Computed values

PBEsol run on CaLa3Te4 (space group P6_3/mmc), neutral La monovacancy (site 2 of 2), 64-atom simulation cell finished: density of states within about 0.4 eV of the Fermi level = 0.545 states/eV per atom
PBEsol run on Sc2AlN (space group P63/mmc) finished: density of states within about 0.4 eV of the Fermi level = 0.590 states/eV per atom
r2SCAN run on Ca2YCu9 (space group C2/m) finished: density of states within about 0.4 eV of the Fermi level = 0.481 states/eV per atom
r2SCAN+D3(BJ) run on HfSnS2Te2 (space group P3m1), neutral Sn monovacancy (next to 6 S), 36-atom simulation cell finished: density of states within about 0.4 eV of the Fermi level = 0.593 states/eV per atom
MS2 run on Ti2MoP2 (space group P4/mbm) finished: density of states within about 0.4 eV of the Fermi level = 0.564 states/eV per atom
LDA run on La3NTeSe (space group P2_1/m) finished: density of states within about 0.4 eV of the Fermi level = 0.441 states/eV per atom
HSEsol run on RhPt2Zn (space group Cmmm), Ni-on-Rh substitution, substituted fraction x = 1/8 finished: density of states within about 0.4 eV of the Fermi level = 0.523 states/eV per atom
r2SCAN+SOC run on ZrIr5P (space group P4/mmm), Na-on-Zr substitution, substituted fraction x = 1/4 finished: density of states within about 0.4 eV of the Fermi level = 0.664 states/eV per atom
r2SCAN+SOC run on La2RuPt3P4 (space group P-4m2) finished: density of states within about 0.4 eV of the Fermi level = 0.436 states/eV per atom
r2SCAN+D3(BJ) run on ZrMo3S7Te (space group P3m1) finished: density of states within about 0.4 eV of the Fermi level = 0.171 states/eV per atom
r2SCAN run on Nb2AgAuIn2 (space group Amm2) finished: density of states within about 0.4 eV of the Fermi level = 0.823 states/eV per atom, energy of mixing from NbAuIn and NbAgIn in the P63/mmc structure = 0.742 meV/atom
LDA run on Co3NiCu3 (space group R3m), Mn-on-Co substitution (site 3 of 3), doped with 16.7% manganese finished: density of states within about 0.4 eV of the Fermi level = 1.062 states/eV per atom, spin polarisation near the Fermi level = -42.39 %, net spin moment of the cell = 9.627 μB, largest spin moment on one atom = 1.485 μB
HSE06 run on Sn6GeSi5 (space group Pm), Al substituting for Si (site 3 of 5), 1 in 10 finished: density of states within about 0.4 eV of the Fermi level = 0.147 states/eV per atom
SCAN+rVV10 run on NbVAl6 (space group P4/mmm), neutral Al monovacancy (next to 8 Al, 2 Nb and 2 V), 32-atom simulation cell finished: density of states within about 0.4 eV of the Fermi level = 0.426 states/eV per atom
BEEF-vdW run on Pd2AgB (space group R3m), neutral interstitial N, 28-atom simulation cell finished: density of states within about 0.4 eV of the Fermi level = 0.251 states/eV per atom
r2SCAN+rVV10 run on FePdSb4 (space group P21/c) finished: density of states within about 0.4 eV of the Fermi level = 0.573 states/eV per atom
PBEsol run on Ba2HfFeO6 (space group Fm-3m), N-on-O substitution, substituted fraction x = 1/18 finished: density of states within about 0.4 eV of the Fermi level = 0.283 states/eV per atom, spin polarisation near the Fermi level = -76.71 %, net spin moment of the cell = 7 μB, largest spin moment on one atom = 1.736 μB
LDA run on ZrSc3N4 (space group Pm-3m), C-on-N substitution (next to 6 Sc), substituted fraction x = 1/16 (remark: doubtful) finished: density of states within about 0.4 eV of the Fermi level = 0.144 states/eV per atom
r2SCAN+SOC run on BaRhAl6 (space group P4/mmm), neutral Ba vacancy, 32-atom cell finished: density of states within about 0.4 eV of the Fermi level = 0.402 states/eV per atom
LDA run on Sc4SnC2Sb (space group P-6m2), neutral Sc monovacancy (site 1 of 2), 32-atom simulation cell finished: density of states within about 0.4 eV of the Fermi level = 0.378 states/eV per atom
PBEsol run on Sc3TiN4 (space group Pm-3m), Cd-on-Sc substitution, doped with 16.7% cadmium finished: density of states within about 0.4 eV of the Fermi level = 0.163 states/eV per atom
HSE06 run on Pd9In2Sb (space group P4/mmm), Zn-on-In substitution, substituted fraction x = 1/8 finished: density of states within about 0.4 eV of the Fermi level = 0.392 states/eV per atom
HSEsol run on Au4InBiSb2 (space group I4/mmm), neutral Sb monovacancy, 32-atom simulation cell finished: density of states within about 0.4 eV of the Fermi level = 0.399 states/eV per atom
r2SCAN+rVV10 run on YbNi4As2 (space group P4_2/mnm) finished: density of states within about 0.4 eV of the Fermi level = 1.925 states/eV per atom
r2SCAN+rVV10 run on Hf2Ni3Cu4 (space group C2/m), Sc-on-Hf substitution, substituted fraction x = 1/8 finished: density of states within about 0.4 eV of the Fermi level = 0.510 states/eV per atom
HSE06 run on La2Pt4AlGe3 (space group P-4m2), neutral Pt vacancy (site 1 of 3), 30-atom cell finished: density of states within about 0.4 eV of the Fermi level = 0.408 states/eV per atom
r2SCAN run on Zr4CuN2 (space group P2_1/m) finished: density of states within about 0.4 eV of the Fermi level = 0.462 states/eV per atom
r2SCAN run on Ti4PdS8 (space group C2/m), Cl-on-S substitution (site 1 of 3), substituted fraction x = 1/16 finished: density of states within about 0.4 eV of the Fermi level = 0.412 states/eV per atom
mBEEF run on ScVFe4 (space group F-43m), Ta-on-Sc substitution, substituted fraction x = 1/4 (remark: doubtful) finished: density of states within about 0.4 eV of the Fermi level = 0.838 states/eV per atom, spin polarisation near the Fermi level = -39.90 %, net spin moment of the cell = 23.73 μB, largest spin moment on one atom = 2.447 μB
HSE06 run on SrPd4Al8 (space group C2/m) finished: density of states within about 0.4 eV of the Fermi level = 0.236 states/eV per atom
GFN1-xTB (tight binding) run on W3VS5Se3 (space group Pm), neutral W-on-Se antisite (site 3 of 3), 24-atom cell (remark: doubtful: it relaxed to a cell whose proportions differ from the given one's by over 8%) finished: density of states within about 0.4 eV of the Fermi level = 0.376 states/eV per atom
HSE06 run on ordered TaSi1.5Ge0.5 (space group Amm2) finished: density of states within about 0.4 eV of the Fermi level = 0.235 states/eV per atom, highest zone-centre vibration of the computed cell = 344.6 cm⁻¹, energy of mixing from TaGe2 and TaSi2 in the I4/mmm structure = 14.45 meV/atom